Calculations on Rh3Ga3Ge4 [I-42m] with r2SCAN yield a mass density of 8.22 g/cm3, a decomposition energy (negative if stable) of 48 meV/atom, a crystal binding energy relative to isolated atoms of 4.44 eV/atom and a N(EF) of 0.21 per eV per atom.
With r2SCAN, we obtain for Cu8 S9 Sn2 [P1] a mass density of 4.88 g/cm3, a decomposition energy (negative if stable) of 30 meV/atom, a crystal binding energy relative to isolated atoms of 3.75 eV/atom and a N(EF) of 0.45 per eV per atom.